According to DFT (r2SCAN), a neutral Ti-on-Sb antisite (site 2 of 2) in Ti11Sb5 in C2 (32-atom cell) has a density of states within about 0.4 eV of the Fermi energy of 0.958 states/eV per atom.
According to DFT (PBEsol), neutral V_Cr (site 1 of 2) in rhombohedral barium strontium chromium oxide Ba2SrCr2O8 in R3m, No. 160 (26-atom cell) has a density of states within about 0.4 eV of the Fermi energy of 0.512 states/eV per atom, a spin polarization near E_F of 7.05 %, a total spin magnetic moment of the cell of 4.281 Bohr magnetons and a max. atomic spin moment m_s of 0.895 Bohr magnetons.
At the DFT (PBEsol) level, Si_Al (site 2 of 2) in trigonal Al4 C1 N3 Zr8 in P-3m1, No. 164 (1 in 12) shows a density of states within about 0.4 eV of the Fermi energy of 0.377 states/eV per atom.
According to HSE06+D3(BJ), monoclinic tantalum palladium sulfide Ta2PdS6 in C2/m, No. 12 has a density of states within about 0.4 eV of the Fermi energy of 0.048 states/eV per atom.